According to r²SCAN+rVV10, EtCOOH adsorbed on TiN(111), with a full layer of O in the places of the next N (coverage 1.08 per nm², intact) (remark: an idealized termination; at best metastable, as a reacted form is lower in r2SCAN+rVV10; a bond of the surface opens) has a shortest bond from adsorbate O to surface Ti of 1.99 Å, a closest H···O hydrogen-bonding contact from adsorbate O-H to the acceptor O of 1.60 Å, a largest C-O bond length change upon adsorption of -0.068 Å, a largest O-H bond length change upon adsorption of 0.049 Å and a largest change in C-C bond length on adsorption of -0.011 Å.